Simulation summary

formula & system & method & remark & log10 of the rate coefficient for desorption of the gaseous product in s⁻¹ at 250 °C & decadic logarithm of the reaction probability per incident molecule at 250 °C \\
\hline
bare Ru(0001) & reaction [CH3O3S]* + Ru(tmm)(CO)3 → [CH3O3S]Ru(tmm)(CO)2* + CO (Ru(tmm)(CO)3 = tricarbonyl(trimethylenemethane)ruthenium) at a full inhibitor layer of methanesulfonic acid (bound by MeSO3H → CH3SO3* + ½ H2; 5.7 per nm²), less one molecule per cell,, 1.57 nm² cell, gas at 10 Pa & transition-state theory on r²SCAN+rVV10 & not checked against measurements; with estimated vibrations & 10.4 & -14.0 \\